{"compound": "TiCl4 on the Si-terminated TiSi2(111) slab (Strukturbericht C54, initial Cl adatom density 5.9 per nm²)", "system": "surface cell area 1.36 nm²", "method": "rev-vdW-DF2", "remark": "the surface itself rearranges; the layer rearranges into a higher form than its reference, and a lower one may exist", "shortest bond from adsorbate Ti to surface Si [Å]": 2.47, "shortest bond from adsorbate Cl to surface Si [Å]": 2.19, "shortest bond from adsorbate Cl to surface Ti [Å]": 2.51, "longest Ti-Cl bond length within the adsorbate [Å]": 2.67}